Simulation summary

Crystal	Space group	Functional	Result
L12 AuAg3	Pm-3m	DFT-PBE	density 12.15 g/cm³; average nearest-neighbor distance ⟨d_NN⟩ 2.930 angstrom; lattice parameter a 4.144 angstrom; ⟨d⟩ from the Ag site to its 12 NNs 2.930 angstrom
trigonal GaAlNAs	P3m1, #156	DFT-PBEsol	density 4.673 g/cm³; average nearest-neighbor distance ⟨d_NN⟩ 2.060 angstrom; lattice parameter a 3.567 angstrom; lattice parameter c 5.987 angstrom; ⟨d⟩ from the As site to its 4 NNs 2.374 angstrom